Simulation summary

A C atom (in C13H17HfO; bonded to 3 C and Hf; one of 2 alike) of reacted Hf(MeCp)2Me(OMe) (split into C13H17ClHfO (with Cl from the slab, with no bond to the surface) and CH3 (on Si)) on Si(100)-(2×1), with one Cl on each dimer atom (coverage 0.42 per nm²) was studied in PBEsol ΔSCF on r2SCAN+rVV10 geometries (remark: its lab check passed, but had no case like this; other products may be lower), where its binding energy Eb of the carbon 1s level with respect to the vacuum level of the surface without adsorbates (calibrated to one measured line) equals 289.60 eV.